According to r2SCAN+rVV10 with HSE06 band edges, monoclinic Ni5Ge3(001)/cubic BP(111)B (remark: this method failed a lab check: a barrier's change between two metals on one substrate) has a Schottky barrier height for electrons of 1.51 eV and a Schottky barrier height for holes of 0.44 eV.
According to r2SCAN+rVV10 with HSE06 band edges, the Ni(100)/single-layer PtSe2 junction (remark: this method failed a lab check: a barrier's change between two contacts, against spectra) has a Schottky barrier height for electrons of 1.114 eV and a Schottky barrier height for holes of 0.627 eV.
According to r2SCAN+rVV10 with HSE06 band edges, Cmcm Pd3Te2(010) on Pnma Sb2S3(101) (remark: this method failed a lab check: a barrier's change between two metals on one substrate) has a Schottky barrier height for electrons of 0.77 eV and a Schottky barrier height for holes of 1.01 eV.
According to r2SCAN+rVV10 with HSE06 band edges, the NiSi2(111)/single-layer α-In2Se3 (octahedral In down) junction (remark: the sheet didn't stay whole; this method failed a lab check: a barrier's change between two contacts, against spectra) has a Schottky barrier height for electrons of -0.368 eV and a Schottky barrier height for holes of 1.906 eV.
According to r2SCAN with HSE06 band edges, the ZnO(0001)/Re3B interface (remark: this method failed its lab check) has a Schottky barrier height for electrons of 0.14 eV and a Schottky barrier height for holes of 2.36 eV.
At the r2SCAN+rVV10 with HSE06 band edges level, cubic LiZn(111)/rhombohedral B(10-11) (remark: this method failed a lab check: a barrier's change between two metals on one substrate) shows a Schottky barrier height for electrons of 1.24 eV and a Schottky barrier height for holes of 0.81 eV.
According to r2SCAN with HSE06 band edges, the GaAs(001)/HfMo2 interface (remark: this method failed its lab check) has a Schottky barrier height for electrons of 0.51 eV and a Schottky barrier height for holes of 0.71 eV.
At the r2SCAN+rVV10 with HSE06 band edges level, tetragonal Hf5Te4(110)/SiO2(100) (I-42d) (remark: this method failed a lab check: a barrier's change between two metals on one substrate) shows a Schottky barrier height for electrons of 3.12 eV and a Schottky barrier height for holes of 4.70 eV.
At the r2SCAN with hybrid band edges level, GaN covered by amorphous Dy0.7Ga0.3O1.5 (remark: a learned potential made the glass; this method failed a lab check: barrier for electrons; 4f levels left out) shows a conduction band lineup (insulator measured from the semiconductor) of 1.066 eV.
According to r2SCAN with HSE06 band edges, the 4H-SiC(0001)/MgRh interface (remark: this method failed its lab check) has a Schottky barrier height for electrons of 1.32 eV and a Schottky barrier height for holes of 1.81 eV.
According to r2SCAN+rVV10 with HSE06 band edges, BaF2(111) (fluorite type) with a Hf(0001) overlayer has a Schottky barrier height for electrons of 1.84 eV.
At the r2SCAN with HSE06 band edges level, the GaN(10-10)/V3Sn interface (remark: this method failed its lab check) shows a Schottky barrier height for electrons of 0.33 eV and a Schottky barrier height for holes of 2.82 eV.
At the r2SCAN with HSE06 band edges level, the GaN(10-10)/Hf interface (remark: this method failed its lab check) shows a Schottky barrier height for electrons of 0.10 eV and a Schottky barrier height for holes of 3.05 eV.
At the r2SCAN with HSE06 band edges level, the 3C-SiC(110)/ScPd2Ga interface (remark: this method failed its lab check) shows a Schottky barrier height for electrons of 0.94 eV and a Schottky barrier height for holes of 1.28 eV.
According to r2SCAN+rVV10 with HSE06 band edges, Pm-3m ScAl3(111) on Fm-3m K2SiF6(111) (remark: this method failed a lab check: a barrier's change between two metals on one substrate) has a Schottky barrier height for electrons of 4.11 eV and a Schottky barrier height for holes of 6.09 eV.
At the r2SCAN+rVV10 with HSE06 band edges level, AlF3(11−20) (rhombohedral trifluoride type) with a Sn(100) overlayer shows a Schottky barrier height for electrons of 1.91 eV.